amorphous SiO$_2$ with 4.1 OH/nm², reaction O-H* + HfCp2Cl2 → O-Hf(C5H5)2Cl* + HCl (HfCp2Cl2 = dichlorobis(cyclopentadienyl)hafnium) at a full inhibitor layer of (dimethylamino)trimethylsilane (bound by SiMe3(NMe2) + H* → SiC3H9* + C2H7N; 2.8 per nm²), 1.45 nm² cell, gas at 10 Pa | transition-state theory on HSE06-D3(BJ)//r2SCAN+rVV10 (remark: not checked against measurements; a higher saddle may lie on the way; one patch of a glass that a learned potential made; the slab has a lower form; with estimated vibrations) | log10 of net reaction events per site per second at 150 °C, disregarding competing reactions: -33.7 | log10 of net reaction events per site per second at 250 °C, disregarding competing reactions: -27.8 | log10 of net reaction events per site per second at 350 °C, disregarding competing reactions: -23.9